Computed values

HSE06@PBE run on MgHg2S3 (P3m1), (11-20) surface, 4.1 Å film finished: electron affinity = 3.80 eV
r2SCAN run on AlBN2(11-20) slab (R3m, #160), thickness t = 7.2 Å finished: ionization energy = 5.01 eV
r2SCAN run on InPtLa(10-10) slab (P-62m, #189), thickness t = 19.8 Å finished: work function = 2.88 eV
PET-OMat-S (machine-learned potential) run on ordered InP0.5Sb0.5 (R3m, #160) finished: volume = 31.4 Å³/atom
PBE run on ordered AlP0.2As0.4Sb0.4 (Cm, #8) finished: calculated widest gap near the Fermi level = 0.998 eV, calculated gap between filled and empty levels = 0.998 eV
PBE run on Zn3S2Se (P3m1, #156), Bi dopant on a Se site (site 1 of 2), on 1 of 8 sublattice sites finished: substitution energy = 2.89 eV
optB86b-vdW run on wolframite indium tantalate(010) slab (P2/c, #13), thickness t = 11.6 Å finished: electron affinity = 4.06 eV
PBE run on AlGa2As2Sb(100) slab (Imm2, #44), thickness t = 6.3 Å finished: electron affinity = 4.72 eV
r2SCAN run on TaHf3S3Se5, Cl dopant on a S site (site 3 of 3) in a sheet, dopant: Cl, 16.7% finished: density of states within about 0.4 eV of the Fermi level = 0.297 states/eV per atom
PBEsol run on Sn2SiGeO8 (Immm) finished: mean electron mass = 0.24 m_e
PBE run on AlRu2Ta (P4/mmm, #123) finished: lattice constant a = 3.117 Å, lattice constant c = 6.094 Å, density = 11.50 g/cm³, mean distance to the nearest neighbour = 2.671 Å, shortest distance between two atoms = 2.662 Å
LAK run on beta-diantimony tetroxide(001) slab, thickness t = 9.1 Å finished: work function = 5.24 eV